GGA-PBE gives a neutral Cu vacancy (next to 1 As, 4 Cu and 4 Sb) in Cu4SbAs (P4mm) (24-atom cell, from the pure elements) (remark: doubtful: it includes the strain energy of another functional's geometry) a defect formation energy of -0.25 eV.
PBE+D3(BJ) gives a neutral Mo vacancy (next to 6 Se) in trigonal WMoSe3Te (P3m1, trigonal) (36-atom supercell, elemental reference states) a defect formation energy of 5.36 eV.
MACE-MPA-0 (machine-learned potential) predicts that a neutral Si vacancy in orthorhombic GeSiO4 (P21212, orthorhombic) (24-atom supercell, elemental reference states) has a defect formation energy of 12.78 eV.
GGA-PBE gives a neutral Se vacancy (site 3 of 6) in monoclinic HfTaSe3Te (Pm, monoclinic) (24-atom supercell, elemental reference states) (remark: doubtful: it includes the strain energy of another functional's geometry) a defect formation energy of 2.91 eV.
PBE+D3(BJ) predicts that a neutral In vacancy in InGa2AlO6 (R3) (40-atom cell, from the pure elements) (remark: doubtful: it includes the strain energy of another functional's geometry) has a defect formation energy of 7.85 eV.
GGA-PBE predicts that a neutral Se-on-Hg antisite (next to 3 S and 1 Se) in trigonal Hg2Zn2S3Se (P3m1, trigonal) (32-atom supercell, elemental reference states) (remark: doubtful: it includes the strain energy of another functional's geometry) has a defect formation energy of 2.10 eV.
GGA-PBE gives a neutral Ti vacancy (site 1 of 7) in HfTi7Si8 (Pm) (32-atom cell, from the pure elements) (remark: doubtful: it includes the strain energy of another functional's geometry) a defect formation energy of 3.38 eV.
PBE+D3(BJ) predicts that a neutral Cd vacancy in cadmium gallate spinel (28-atom supercell, elemental reference states) (remark: doubtful: it includes the strain energy of another functional's geometry) has a defect formation energy of 5.65 eV.
r²SCAN gives a neutral Br vacancy in tetragonal Cs2ClBr (P4/mmm, tetragonal) (32-atom supercell, elemental reference states) a defect formation energy of 4.56 eV.
SevenNet-l3i5 (machine-learned potential) gives a neutral Mg-on-Si antisite in CaMgSi (Pnma) (24-atom cell, from the pure elements) a defect formation energy of 1.81 eV.
GGA-PBEsol gives a neutral Al-on-Zr antisite (site 2 of 3) in rhombohedral Zr5Al2C3 (R-3m, rhombohedral) (30-atom supercell, elemental reference states) a defect formation energy of 2.14 eV.
GGA-PBE predicts that a neutral Bi-on-Nb antisite in cubic Nb6BiSb (Pm-3, cubic) (32-atom supercell, elemental reference states) (remark: doubtful: it includes the strain energy of another functional's geometry) has a defect formation energy of 3.46 eV.
r2SCAN+D3(BJ)-ATM gives a neutral native Se interstitial in γ-gallium selenide (R3m, rhombohedral) (+2% biaxial (0001) strain, 64-atom supercell, Se-rich conditions) (remark: doubtful: it includes the strain energy of another functional's geometry) a defect formation energy of 0.90 eV.
GGA-PBE predicts that a neutral Al-on-Ga antisite (site 1 of 6) in triclinic Ga6AlAs6Sb (P1, triclinic) (28-atom supercell, elemental reference states) (remark: doubtful: it includes the strain energy of another functional's geometry) has a defect formation energy of -0.21 eV.
GGA-PBEsol gives a neutral interstitial H atom in hexagonal ZrTaNb2N4 (P-6m2, hexagonal) (32-atom supercell, elemental reference states) a defect formation energy of 0.68 eV.
GGA-PBE predicts that a neutral Sn vacancy in orthorhombic GeSi3C3Sn (Pmm2, orthorhombic) (32-atom supercell, elemental reference states) has a defect formation energy of 0.19 eV.